Calculated properties

Q: What does binary-encounter-Bethe (BEB) theory on G0W0 levels//ωB97X-D3(BJ) give for gaseous Sn(OH)2 (name: dihydroxotin) (remark: not checked against measurements)?
A: The 10 eV total electron ionisation (EI) cross-section is 0.00990 Å², the 12 eV total electron ionisation (EI) cross-section is 0.357 Å², the 15 eV total electron ionisation (EI) cross-section is 1.42 Å², the 20 eV total electron ionisation (EI) cross-section is 3.21 Å², the 30 eV total electron ionisation (EI) cross-section is 5.61 Å² and the 50 eV total electron ionisation (EI) cross-section is 7.62 Å².

Q: What does HSE06 on r2SCAN geometries give for the 98 O atoms in amorphous In-Ga-Zn oxide (In:Ga:Zn = 3:1:1) (defect-free, quenched sample 6) (remark: such values missed their lab check; a learned potential made the glass)?
A: The mean absolute ¹⁷O NQCC (C_Q) over all O nuclei is 3.52 MHz, the magnitude of the ¹⁷O quadrupole coupling constant C_Q averaged over the 43 atoms with 3 metal nearest neighbors is 4.88 MHz and the magnitude of the ¹⁷O quadrupole coupling constant C_Q averaged over the 55 atoms with 4 metal nearest neighbors is 2.46 MHz.

Q: What does harmonic transition-state theory on optB88-vdW//rev-vdW-DF2 give for the loss of one H atom from adsorbed Ir(CH2CHCH2)(CO)3 to the Ir(211) surface, leaving Ir(CH2CHCH)(CO)3* and H*, at a NH precoverage of 7.7 per nm² (supercell area of 1.82 nm²) (remark: the same calculation in rev-vdW-DF2 missed its lab check on clean surfaces' barriers; the barrier may be far too high, as the path may not begin at the reactant's lowest pose; the barrier may be far too high, as the top wasn't joined to the reactant; no saddle, as the path falls straight to the products; may be too fast, as any rise to the separated fragments isn't counted; further bonds break past the saddle)?
A: The log₁₀ of the reaction probability per gas-surface collision at 300 °C, without blocking by the layer is 0.0.

Q: What does DD-PBE0 on HSE06 geometries give for an Ag-for-Hf substitution (AgHf) in baddeleyite-type HfO2 (charge state 0, total spin 1/2, approximate point group C1)?
A: The N↑ − N↓ summed over all Ag atoms is 0.00 electrons, the N↑ − N↓ summed over all Hf atoms is -0.03 electrons and the N↑ − N↓ summed over all O atoms is 1.02 electrons.

Q: What does B2GP-PLYP-D3(BJ)//ωB97X-D3(BJ) give for the gas-phase ion-pair formation e⁻ + Hf(NHtBu)(OMe)3 → Hf(OMe)3⁻ + NHtBu⁺ (rearranged) + e⁻ (remark: not checked against measurements)?
A: The thermodynamic threshold energy at 0 K is 8.93 eV.

Q: What does DD-PBE0 on HSE06 geometries give for the complex formed by a Na-for-Mg substitution and an O vacancy defect (NaMg–VO) in cubic MgO (Fm-3m, #225) (0 charge state, total spin 1/2, approximate point group C_4v)?
A: The N↑ − N↓ summed over all Mg atoms is 0.67 electrons, the N↑ − N↓ summed over all Na atoms is 0.11 electrons and the N↑ − N↓ summed over all O atoms is 0.22 electrons.

Q: What does r2SCAN molecular dynamics give for one impact of a neutral 25 eV Br atom on reconstructed bare β-Si3N4(0001) (normal impact, 0.1 Å off the highest Si site, straight-line path 0.10 Å from an Si 0.6 Å beneath the top and 1.66 Å from an N at the top, slab temperature 0 K, depth zero at the host's top atom, positive beneath and negative above it) (remark: one trajectory, not a mean)?
A: The depth of the incident particle at 68.2 fs is -0.21 Å, the depth of the incident particle at 106.8 fs is 0.24 Å, the depth of the incident particle at 136.5 fs is -0.08 Å, the depth of the incident particle at 164.2 fs is -0.57 Å, the depth of the incident particle at 228.3 fs is -1.71 Å and the depth of the incident particle at 269.9 fs is -1.94 Å.

Task: estimate the PBEsol at r2SCAN's lattice result for the complex formed by an Al-for-Si substitution and an interstitial O atom (Al_Si–O_i) in 4H-SiC (4H polytype, charge +1, Cs symmetry, local vibrational mode: the highest of 4, mainly a stretch of C-O).
Answer: ω_harm 1246 cm⁻¹

Q: What does PBEsol give for the band of the bend of OH bonded to Si (mixed with the Si-O stretch of OH bonded to Si; one mode per cell) at the reacting site after the step O-HfCl3* + H2Se → O-HfCl2(SeH)* + HCl (earlier: HfCl4 binds at O-H and loses Cl as HCl) on hydroxylated (101) face of α-cristobalite SiO2 with 4.9 OH nm⁻² present as single silanols (1.6 nm² surface cell) (remark: not checked against measurements; the product may have lower forms)?
A: The infrared intensity I_⊥ (per cell, field perpendicular to the surface plane) is 30 km/mol.

Q: What does r2SCAN+rVV10 give for a single Ni adatom on monolayer 1T-PtSe2?
A: The adatom–Se bond length (shortest) at the most stable site is 2.24 Å, the vertical adatom height in the most favourable adsorption site, referenced to the clean surface's outermost atom is 0.22 Å, the q_Bader at the most stable adsorption site is 0.38 e and the adatom local spin magnetic moment, magnitude, by Hirshfeld analysis at the energetically most favorable site is 0.00 μB.

Q: What does DD-PBE0 on HSE06 geometries give for the complex formed by a Cl-for-O substitution and a Nb-for-Zr substitution (ClO–NbZr) in monoclinic ZrO2 (P21/c, #14) (charge -1, spin 1/2, on the O site with 3 Zr at a mean 2.09 Å, about C1 symmetry, nucleus: Zr with 6 O at 2.03 to 2.26 Å and 1 Cl at 2.61 Å, 3.62 Å from the atom with the most spin) (remark: not checked against measurements; the sign means little, as η is near 1)?
A: The quadrupole interaction constant eQV_zz/h for zirconium-91 is -36.3 MHz.

Task: estimate the HSE06 ΔSCF on r2SCAN geometries result for a hydroxyl's O at interstitial H (charge -1; with two electrons trapped on metals) in amorphous oxide with a metal composition of In:Ga:Zn = 1:1:2 (remark: a learned potential made the glass; without the cell's charged background, about 0.2 eV higher per unit of positive charge; most sites may ionize in a larger cell; some sites aren't minima in HSE06; most sites include a lasting rearrangement of the glass; most sites are probably less stable than at charge +1).
Answer: site-averaged oxygen 1s core-electron binding energy shift (ΔCEBE) for the 12 sites bonded to 1 indium and 2 zinc atoms, relative to the oxygen mean in the defect-free film 0.91 eV and average O 1s binding energy shift of the 4 O atoms coordinated by 3 Zn, with respect to the O average in the defect-free film 0.81 eV

Q: What does r2SCAN give for an O atom (neighbours Ga at 1.86 Å (which has 4 O), Ga at 1.87 Å (5 O), Zn at 2.13 Å (4 O), In at 2.57 Å (7 O); 2.49 Å from the defect) at interstitial H (charge -1; as H on metal; nearest metals Zn at 1.7 Å, Ga at 1.9 Å, Zn at 2.4 Å, Ga at 2.5 Å and In at 3.4 Å) in amorphous oxide with a metal composition of In:Ga:Zn = 1:2:1 (remark: such values missed their lab check; a learned potential made the glass; usually not the lowest form at this charge)?
A: The electric quadrupole coupling constant C_Q of the O-17 nucleus is 2.81 MHz and the EFG tensor asymmetry is 0.75.

Task: estimate the B3LYP-D4/C-PCM result for the second transition state in the aqueous cleavage of the Si-N bond of Si(NHSiH3)2(NH2)-NHSiH3 (a cluster model of silicon nitride) by F⁻ with NH4⁺ (3 further explicit waters, etchant at 1 mol/L, its parts already together, associative path; at this point: H transfer).
Answer: Si–N(leaving group) distance 1.774 Å and imaginary-mode frequency ν_i (magnitude) 784 cm⁻¹

Task: estimate the rev-vdW-DF2 result for the reaction 1/2 [Cu(Me-amd)]2(g) + 1/8 O2(g) → Cu(s) + 3/4 HMe-amd(g) + 1/4 CH3NC(CH3)NCO(g) (HMe-amd: N,N'-dimethylacetamidine, Me-amd: N,N'-dimethylacetamidinate) (remark: this method missed its lab check, putting depositions too far uphill).
Answer: ΔE_elec of reaction -0.80 eV, reaction free energy ΔG(T = 200 °C, p_i = 1 bar for each gas) -1.18 eV, reaction free energy ΔG(T = 300 °C, p_i = 1 bar for each gas) -1.26 eV and reaction free energy ΔG(T = 400 °C, p_i = 1 bar for each gas) -1.34 eV

Task: estimate the r2SCAN result for an O atom (bonded to 3 Ga at 1.84 to 2.06 Å) in amorphous Ga2O3 (defect-free, quenched sample 7) (remark: such values missed their lab check; a learned potential made the glass).
Answer: electric quadrupole coupling constant C_Q of the O-17 nucleus 5.11 MHz and EFG tensor asymmetry 0.84

Task: estimate the RPBE on rescaled r2SCAN geometries result for a free-standing [001] NW (diameter 0.86 nm) of orthorhombic PdSi (Pnma, #62) (24-atom Pd12Si12 repeat unit) (remark: this method missed its lab check on elements' work functions; partly reconstructed from the ideal cut).
Answer: Φ 4.62 eV

Q: What does binary-encounter-Bethe (BEB) theory on G0W0 levels//ωB97X-D3(BJ) give for gaseous GeMe3(NHtBu) (name: (tert-butylamino)trimethylgermane) (remark: not checked against measurements)?
A: The 70 eV total electron ionisation (EI) cross-section is 28.0 Å², the 100 eV total electron ionisation (EI) cross-section is 26.9 Å², the 200 eV total electron ionisation (EI) cross-section is 21.0 Å², the 500 eV total electron ionisation (EI) cross-section is 12.1 Å² and the 1000 eV total electron ionisation (EI) cross-section is 7.28 Å².

Q: What does rev-vdW-DF2 give for loss of one I atom from adsorbed SiFI3 to the surface, forming SiFI2* and I*, on Si-terminated Mo5Si3(110)?
A: The Si-I separation at the saddle point for the dissociating bond is 2.84 Å, the ν_imag of the transition state (magnitude, slab frozen) is 62 cm⁻¹, the net Bader charge on the adsorbate in the activated complex is -0.25 e and the zero-point energy correction to the forward activation energy is -0.01 eV.

Q: What does r2SCAN+rVV10//rev-vdW-DF2 give for the sublimation 1/2 Nb2(C3H9NSi)2(NMe2)6(s) → NbC9H27N4Si(g) (C3H9NSi has SMILES C[Si](C)(C)[N-2]) (molecular solid, space group: P-1, formula units per primitive cell: 6, packing: hypothetical, from the Ta analog) (remark: the same calculation in rev-vdW-DF2 missed its lab check on differences between like compounds)?
A: The electronic sublimation energy (no vibrational corrections) is 128.3 kJ mol⁻¹ and the ΔH_sub(298 K) estimated as ΔE_static − 2RT is 123.3 kJ mol⁻¹.

Task: estimate the optB88-vdW//rev-vdW-DF2 result for the reaction CH2C(CH)NH2* → CH2C(CH)NH* + H* on Al/Cu-terminated θ-CuAl2(101) (remark: the same calculation in rev-vdW-DF2 missed its lab check; the surface itself rearranges).
Answer: E_a from the adsorbed reactant 1.33 eV

Q: What does r2SCAN give for germanium at the coincidence-lattice interface of iridium (111) with the oxygen-terminated (0001) face of α-quartz SiO2 (solute substitution for Ir at a distance of 0.3 Å from the interface plane, one solute per 0.83 nm², 13:4 surface-cell coincidence, 13.9° rotation, strain on SiO2 -0.4% and -0.4%) (remark: not checked against measurements; an idealized interface, with no sites tried inside the SiO2; the partner has distorted; may depend strongly on the coverage)?
A: The energy of the segregated solute minus that of the solute on a substitutional site in bulk Ir is -1.31 eV.

Task: estimate the HSE06 ΔSCF on r2SCAN geometries result for an O atom (neighbours Ga at 1.81 Å (which has 4 O), Ga at 1.87 Å (4 O), In at 2.20 Å (6 O)) in amorphous In-Ga oxide (In:Ga = 1:2) (defect-free, quenched sample 6) (remark: not checked against measurements; a learned potential made the glass).
Answer: XPS chemical shift ΔE_b of the O 1s level relative to its mean in the defect-free film 0.16 eV

Q: What does HSE06 (partly with r2SCAN force constants) + T-matrix and Boltzmann transport give for Sb on Zn's site in ZnInGaO4 (R3m) (ordered model, charge +2, 1 unpaired electron, no free-carrier scattering, 1e20 defects/cm³) (remark: the same calculation in r2SCAN missed its lab check on dopants that give free carriers; the defect's scattering is probably a little low; leaves out scattering by the defect's spin or reorientation; the real, disordered material conducts heat much less well)?
A: The mean phonon-defect scattering rate τ⁻¹ at 0.5 THz from the force-constant perturbation V_K alone is 0.56 ns⁻¹, the mean phonon-defect scattering rate τ⁻¹ at 1 THz from the force-constant perturbation V_K alone is 16 ns⁻¹, the mean phonon-defect scattering rate τ⁻¹ at 1.5 THz from the force-constant perturbation V_K alone is 220 ns⁻¹, the mean phonon-defect scattering rate τ⁻¹ at 2 THz from the force-constant perturbation V_K alone is 240 ns⁻¹, the mean phonon-defect scattering rate τ⁻¹ at 3 THz from the force-constant perturbation V_K alone is 68 ns⁻¹ and the mean phonon-defect scattering rate τ⁻¹ at 4 THz from the force-constant perturbation V_K alone is 63 ns⁻¹.